| formula | space group | case | theory | remark | result |
|---|---|---|---|---|---|
| MgBeZn2O4 | I-42m | - | MS0 | - | average electron effective mass 0.31 m0 |
| BaIr | P6_3/mmc | - | r²SCAN | doubtful | bulk resistivity at room temperature 8.7 μΩ-cm |
| alpha-Ti | - | +1% axial strain in the [11-20] direction | MEAM (force field) | - | energy relative to the unstrained structure 0.647 meV per atom; uniaxial stress (tension positive) 1.164 GPa |
| LiYTe2 | P-3m1 | - | SCAN+rVV10 | - | formation energy -1.48 eV per atom |
| BaSbO3 | R-3 | - | vdW-DF2 | - | average electron effective mass 0.29 m0 |
| ordered Al0.5In0.5P0.25As0.75 | C2/m | - | PBEsol | - | a-axis length 12.80 Å; lattice parameter b 3.806 Å; c lattice constant 6.573 Å; ρ_calc 5.678 g/cm³; average nearest-neighbor distance ⟨dNN⟩ 2.624 Å; lattice angle β of the conventional cell 99.86 ° |
| ordered ZnS0.5Te0.5 | P3m1 | +1% axial strain in the [11-20] direction | HSE06 | - | average lateral strain -0.275 % |
| Cu3AuAg | C2/c | - | PET-OMat-S (machine-learned potential) | - | GH 27.35 GPa; E_Hill 76.52 GPa; highest Γ-point phonon frequency of the simulation cell 213.5 cm^-1; energy of mixing ΔE_mix (reference states: Au4Ag and Cu4Ag, both in space group Immm) -6.195 meV per atom; ν (Hill average) 0.399; longitudinal wave velocity of the polycrystalline aggregate 3.764 km s⁻¹ |
| Sn2ZrS4Te2 | P3m1 | - | r2SCAN+rVV10 | - | electronic DOS in a window of about ±0.2 eV centered on the Fermi energy 0.176 states/eV per atom; GH 17.42 GPa; E_Hill 44.22 GPa; c11 100.1 GPa; c12 33.38 GPa; c13 11.75 GPa |
| RuPt5 | C2/m | - | HSE06 | - | computed bandgap 0.00 eV |
| BeZn2Te3 | P3m1 | - | PBEsol | - | V/N 25.9 Å³/atom |
| Mg2Cu3S4Te | R3m | - | HSE06 | - | computed bandgap 0.00 eV |
| CaCu2In | Fm-3m | - | PET-OMAD-S (machine-learned potential) | - | min. optical phonon freq. at Γ (imag. as negative) 77.94 cm^-1 |
| PbGeSn2S3Se | Pm | - | SOGGA | - | highest Γ-point phonon frequency of the simulation cell 231.4 cm^-1; energy of mixing ΔE_mix (reference states: Pb2Sn2S3Se and Ge2Sn2S3Se, both in space group Pm) 20.39 meV per atom |
| LiCuInGaTe4 | I-4 | - | DD-PBE0 | - | computed bandgap 1.48 eV |
| SrCa3Rh6Zn2 | R3m | - | PET-OMat-S (machine-learned potential) | - | polycrystalline shear wave velocity 2.309 km s⁻¹; θD from elastic constants 291.0 K |
| TaS2H | R3m | - | LDA | without LO-TO splitting | top zone-centre optical mode 1540 cm^-1 |
| Li2AgAs | P6_3/mmc | - | PBEsol | - | computed bandgap 0.00 eV |
| Y2In2S | R-3m | -1% isotropic strain within the (0001) plane | r²SCAN | - | a-axis length 3.703 Å; c lattice constant 33.09 Å; ρ_calc 5.572 g/cm³; average nearest-neighbor distance ⟨dNN⟩ 2.750 Å; minimum first-shell distance around Y 2.705 Å; longest Y bond length in the first coordination shell 2.705 Å |
| ordered In0.2Ga0.8P0.6Sb0.4 | R3m | +1.5% isotropic strain within the (0001) plane | PBEsol | - | computed bandgap 0.00 eV |
| ordered Mg0.2Cd0.8S | I-4m2 | - | optB86b-vdW | - | average electron effective mass 0.15 m0 |
| ordered Ga0.5Al1.5NAs | P3m1 | - | vdW-DF-cx | - | electronic DOS in a window of about ±0.2 eV centered on the Fermi energy 0.080 states/eV per atom |
| Bi2AsS | R-3m | - | HSE06 | - | formation energy 0.00 eV per atom |
| AgAlTe2 | P3m1 | - | r²SCAN | - | formation energy -0.30 eV per atom |
| BaCu2As2 | P4/mmm | - | PET-MAD-S 1.6 (machine-learned potential) | - | min. optical phonon freq. at Γ (imag. as negative) 87.04 cm^-1 |
| Sr2AlNbO6 | Fm-3m | -0.8% axial strain in the [110] direction | PBEsol | - | min. optical phonon freq. at Γ (imag. as negative) -58.73 cm^-1; one-third of the trace of the high-frequency dielectric tensor 4.640; long-wavelength index of refraction (isotropic average) 2.154 |
| ordered KAl0.5Ga0.5Te2 | I-42m | - | PBEsol | - | bulk modulus 21 GPa |
| RuW2C2N | Amm2 | - | PBEsol+DMFT | - | maximum long-time d-shell magnetic moment in the paramagnetic phase 0.098 Bohr magnetons; largest instantaneous d-shell moment m_inst 1.604 Bohr magnetons; mass enhancement m*/m 1.083 |
| Ti3Mo2 | I4/mmm | - | PET-OMAD-S (machine-learned potential) | - | V/N 15.6 Å³/atom |
| ordered Al0.5Ga0.5Sb0.25As0.75 | Pmm2 | +1.5% equibiaxial strain in (001), other strain components zero | MACE-MPA-0+D3(BJ) (machine-learned potential) | without LO-TO splitting | top zone-centre optical mode 331 cm^-1 |
| MgWSe4 | C2/c | - | SCAN+rVV10 | - | V/N 25.0 Å³/atom |
| Ag2HgSnS3Se | Cm | - | LDA | - | V/N 24.0 Å³/atom |